Compound, Symmetry, Case, Theory, Result
Hf₇C₃, #166, "neutral C vacancy (V_C) (site 2 of 2), 30-site supercell", r²SCAN, "near-Fermi-level density of states (DOS, window half-width ≈ 0.4 eV) 0.596 states/eV per atom"
Nb₂Mo₁₆C₉, #5, middle dopant pair, r²SCAN, "near-Fermi-level density of states (DOS, window half-width ≈ 0.4 eV) 0.575 states/eV per atom; pair interaction energy E_int (negative values indicate attraction) -0.026 eV"
LaAg₃Al, #107, "substitutional In on the Al site (In_Al), 1 out of 5", PBEsol, "near-Fermi-level density of states (DOS, window half-width ≈ 0.4 eV) 0.684 states/eV per atom"
HfTi3Al2, P-3m1, "Zr substituting for Ti (14-fold site), 11.1% Zr", optB88-vdW, "near-Fermi-level density of states (DOS, window half-width ≈ 0.4 eV) 0.994 states/eV per atom"